Calculated properties

According to r2SCAN meta-GGA, tetragonal Ti₅InGa₄ (P4/mmm) has a gallium 4s occupation number per atom of 1.1, a normalized first moment of the occupied Ga 4s projected density of states about EF of -6.99 eV, a gallium 4p occupation number per atom of 2.4 and a normalized first moment of the occupied Ga 4p projected density of states about EF of -3.22 eV.

At the HSE06 hybrid DFT level, NiCoRhO4 (P4122) shows a theoretical energy gap of 0.62 eV.

At the r2SCAN meta-GGA level, orthorhombic Sc₃CoSi₂ (Pnma) shows a distance between the nearest cobalt and silicon atoms of 2.35 Å, a distance between the nearest scandium and cobalt atoms of 2.59 Å and a distance between the nearest scandium and silicon atoms of 2.73 Å.

According to r²SCAN + SOC, monoclinic Ba₂Ti₆O₁₁N₂ (Cm) has a spin-splitting energy ΔE (VB) of 10 meV and a spin-splitting energy ΔE (CB) of 0.00 meV.

At the r2SCAN meta-GGA level, Sc6Ir5Zn (Immm) shows an elastic tensor component C44 of 80.8 GPa, an elastic tensor component C55 of 43.0 GPa and an elastic tensor component C66 of 81.0 GPa.

At the HSE06 hybrid DFT level, double perovskite Ba2YBiO6 (Fm-3m) shows a theoretical smallest direct band-gap energy Eg,dir of 3.86 eV, a theoretical SOC-corrected band gap of 3.90 eV and a theoretical direct gap Eg,dir with spin-orbit coupling included of 3.90 eV.

According to r2SCAN meta-GGA, Hf2TiNbO (P4/mmm) has a real part of the dielectric function at 633 nm of -4.9 and an imaginary part of the dielectric function at 633 nm of 20.

According to r2SCAN meta-GGA, monoclinic Ag₂PbRhF₈ (P2/m) has a distance between the nearest rhodium and fluorine atoms of 1.94 Å, a distance between the nearest silver and fluorine atoms of 2.31 Å and a distance between the nearest lead and fluorine atoms of 2.47 Å.

At the r2SCAN meta-GGA level, monoclinic Pt₃CuSi₅ (C2/c) shows a DOS at the Fermi level of 0.27 per eV per atom.

According to r2SCAN meta-GGA, orthorhombic Sr₃In₉Ga₂ (Immm) has a mean atoms-in-molecules (AIM) charge on Sr of 1.35 e, a mean atoms-in-molecules (AIM) charge on In of -0.37 e and a mean atoms-in-molecules (AIM) charge on Ga of -0.38 e.

According to r²SCAN+rVV10 shifted to the HSE06 gap, C8H8ClN3S (P-1) has a theoretical absorption onset energy minus bandgap of 0.11 eV, a direct optical absorption onset E_onset at 10 μm⁻¹ of 3.47 eV, an α at 589 nm (direct transitions only) of 0.00 per μm and a maximum theoretical PV efficiency for a 0.5-micrometer-thick absorber (direct absorption only) of 1.4 %.

According to r2SCAN meta-GGA, trigonal FeCo₃Ni₈ (P-31m) has an elastic tensor component C11 of 368 GPa, an elastic tensor component C12 of 176 GPa, an elastic tensor component C13 of 118 GPa, an elastic tensor component C33 of 406 GPa, an elastic tensor component C44 of 79.0 GPa and an elastic tensor component C15 of -4.4 GPa.

At the r²SCAN+rVV10 level, monoclinic C₁₂H₂₄Br₂CaN₆O₇ (C2) shows a K/μ of 2.81, a longitudinal wave velocity of 3.79 km/s, a transverse speed of sound of 1.86 km/s, an average speed of sound of 2.09 km/s, a Debye temperature of 290 K and an amorphous limit of the lattice thermal conductivity of 0.91 W m-1 K-1.

At the r2SCAN meta-GGA level, rhombohedral Li₄Ce₃PaSe₈ (R-3m) shows a magnitude of the Ce spin magnetic moment with spin-orbit coupling of 1.07 μB, a magnitude of the Pa spin magnetic moment with spin-orbit coupling of 1.12 μB and a total spin moment (SOC included) of 4.83 μB per formula unit.

At the r2SCAN meta-GGA level, monoclinic Y₆Au₂Se (P2₁/c) shows a total spin moment (SOC included) of 1.57 μB per formula unit.

At the HSE06 hybrid DFT level, monoclinic NiSe₂Br (C2/m) shows a theoretical energy gap of 0.00 eV.

According to r2SCAN meta-GGA, Sc4RhIr2 (R-3m) has an abs. cross section per particle volume (small sphere in water, 400–700 nm) of 18 μm²/μm³ and an abs. cross section per particle volume (small sphere in water, 700–1350 nm) of 4.7 μm²/μm³.

According to r2SCAN meta-GGA, monoclinic Sr₄Sn₅Ge₂ (P2/m) has a Sr 4d PDOS at EF (states/eV/Sr atom) of 0.39, a Sn 5s PDOS at EF (states/eV/Sn atom) of 0.059, a Sn 5p PDOS at EF (states/eV/Sn atom) of 0.40, a Ge 4s PDOS at EF (states/eV/Ge atom) of 0.073 and a Ge 4p PDOS at EF (states/eV/Ge atom) of 0.28.

According to r²SCAN+rVV10, Rb2CuScBr6 (Fm-3m) has a mean Bader basin volume V_Bader of Rb of 28.7 Å3, a mean Bader basin volume V_Bader of Cu of 12.7 Å3, a mean Bader basin volume V_Bader of Sc of 10.3 Å3 and a mean Bader basin volume V_Bader of Br of 35.4 Å3.

At the r²SCAN+U level, triclinic Fr₂Np₃O₈(TeO₃)₂ (P-1) shows a magnitude of the Np spin magnetic moment with spin-orbit coupling of 0.75 μB.

According to r2SCAN meta-GGA, Ca3Mg2In4 (C2/m) has a lightness in the CIE L*a*b* color space of 83, a CIE a* of 2, a yellowness (b*) of 3 and a C*ab of 3.

At the r²SCAN+rVV10 level, monoclinic Cs₂PO₄ (P2₁/m) shows an electron effective mass of 5.90 m0.

According to r2SCAN meta-GGA, trigonal PaCoP (P-3m1) has an abs. cross section per particle volume (small sphere in water, 400–700 nm) of 13 μm²/μm³ and an abs. cross section per particle volume (small sphere in water, 700–1350 nm) of 4.1 μm²/μm³.

According to r2SCAN meta-GGA, tetragonal Pt₅SnP (P4/mmm) has a DOS at the Fermi level of 0.33 per eV per atom.